With DFT-PBEsol, we obtain for B1 In1 P1 Sb1 [#156] (uniaxial strain ∥ [1-100]: -2.4%) a strain energy Es of 5.079 meV/atom and a uniaxial stress (tension positive) of -3.059 GPa. With DFT (r2SCAN), we obtain for Ag2HgSnSTe3 [Cm] (+1.6% biaxial strain in the (010) plane) a strain energy Es of 3.009 meV/atom and an avg. in-plane stress (+ = tension) of 0.955 GPa. With GFN1-xTB (tight binding), we obtain for δ′-Ti2N [#141] ((110) biaxial strain, ε = +2.25%) a strain energy Es of 10.45 meV/atom and an avg. in-plane stress (+ = tension) of 5.720 GPa. Calculations on Ga4 In1 P4 Sb1 [#44] ((001) biaxial strain, ε = -1%) with DFT (r2SCAN) yield a strain energy Es of 1.783 meV/atom and an avg. in-plane stress (+ = tension) of -1.243 GPa.